Calculated properties

| crystal | space group | case | theory | remark | computed band gap [eV] | observed |
|---|---|---|---|---|---|---|
| half-Heusler HfPtGe | F-43m | +2% biaxial strain in the (110) plane | HSE06@PBE | - | 1.08 | - |
| Cu2O | Pn-3m | +0.5% uniaxial strain along [001] | GW (G0W0@PBEsol) | - | 1.29 | unstrained Cu2O (Pn-3m): band gap = 2.0 eV (bulk) |
| Ga3AlP4 | No. 160 | at the lattice parameters of Ga3AlAs4 | HSE | - | 1.97 | - |
| L12 AuCu3 | Pm-3m | - | r²SCAN | - | 0.00 | band gap = 0 eV (a metal, no gap) |
| Nb | - | at 6 GPa | GGA-PBEsol | - | 0.00 | Nb (Im-3m) at ambient pressure: band gap = 0 eV (a metal, no gap) |
| AlBN2 | No. 115 | +2% isotropic strain within the (110) plane | GW (G0W0@PBEsol) | - | 4.49 | - |
| wurtzite ZnS | No. 186 | - | GW (G0W0@PBE) | - | 3.44 | band gap = 3.91 eV (2H, 2 K, gap at Gamma) |
| YTl | No. 166 | - | optB88-vdW | - | 0.00 | - |
| SiO2 | No. 9 | at 6 GPa | GGA-PBE | - | 6.36 | SiO2 (phase not stated) at ambient pressure: band gap = 9.0 eV (indirect) |
| NaCl-type BaS | - | +0.5% isotropic strain within the (001) plane | r2SCAN+D3(BJ) | - | 2.49 | unstrained BaS (rock salt, Fm-3m): band gap = 3.8 eV (indirect) |
| Si2GeSn | No. 115 | -0.5% isotropic strain within the (001) plane | LDA | doubtful: the gap is so narrow that the bands may be crossed or inverted | 0.12 | - |
| half-Heusler TiPtSn | F-43m | - | HSE | - | 1.48 | - |
| BaAlSiH | P3m1 | -2.4% uniaxial strain along [0001] | PBE0@PBE | - | 1.66 | - |
| NiPd | No. 141 | at the lattice parameters of NiCu | GGA-PBE | - | 0.00 | - |
| MgZnO2 | No. 166 | - | PBE0@PBE | - | 5.18 | Mg0.5Zn0.5O (alloy): band gap = 4.5 eV (film) |
| ZnF2 | P42/mnm | on the lattice of MgF2 | LAK | - | 4.38 | unstrained ZnF2 (P42/mnm): band gap = 7.0 eV |